Computed values

| compound | space group | system | functional | remark | density of states within about 0.4 eV of the Fermi energy [states/eV per atom] |
|---|---|---|---|---|---|
| Nb4Ni3Pt | Fmm2 | - | LDA | - | 0.981 |
| TiV$_{3}$ | Fm$\bar{3}$m | - | OFR2 | - | 1.810 |
| SrZrCu$_{10}$ | Pmmm | Ag replacing Cu (AgCu) (site 2 of 5), 1 in 20 | HSE | - | 0.407 |
| YZr$_{2}$Pd$_{9}$ | P4/mmm | neutral antisite Zr on the Pd sublattice (ZrPd) (site 1 of 4), 24-atom cell | optB88-vdW | - | 0.439 |
| Pd$_{12}$AuIn$_{3}$ | P4/mmm | - | BEEF-vdW | - | 0.790 |
| rhombohedral Bi | R-3m | Be substituting for Bi, 1 in 32 | r²SCAN | - | 0.220 |
| SrPd$_{2}$GaSn | P4/nmm | neutral vacancy on the Pd sublattice (VPd) (4-fold site), 30-atom cell | r²SCAN | - | 0.522 |
| Fe$_{2}$GeSi | P4/mmm | - | LDA | doubtful: the average over energy may be far from the value at the Fermi level itself, and can even change the other way | 0.527 |